First-principles data

Within r2SCAN, NaLaTa₂O₇ in Imma is found to have a magnetic moment per atom of 0.00 Bohr magnetons per atom.
HfGe in Cmcm was studied in a learned potential, on a structure that the potential relaxed and DFT didn't, where its volume of the MLFF-optimized structure without DFT optimization equals 19.44 Å³/atom, its MLFF formation energy E_form of the MLFF-optimised structure without DFT re-optimisation equals -0.584 eV atom⁻¹ and its MLP-predicted formation energy with respect to competing phases for a structure relaxed by the MLP only, without DFT equals 150 meV/atom.
BaGeN₂ in C2/c was studied in HSE06, where its theoretical direct gap Eg^dir equals 2.98 eV and its bandgap calculated with spin–orbit coupling (SOC) equals 2.68 eV.
Ag₃VSe₄ in P4̄3m was studied in r2SCAN+rVV10, where its shear modulus μ equals 8 GPa and its elastic modulus (E) equals 21 GPa.
Zn₅S₃F₄ in P2₁2₁2 was studied in HSE06, where its theoretical direct gap Eg^dir equals 2.85 eV.
Within r2SCAN+rVV10, Sb₇O₆F₃ in R3m is found to have a heat of formation of -1.36 eV atom⁻¹.
Within HSEsol, BiTeOF₇ in P1̄ is found to have a heat of formation of -2.07 eV atom⁻¹.
The (0001) surface of Ta4Au2C3 in P-3m1 was studied in r2SCAN, where its γ_surf equals 1.23 J/m2.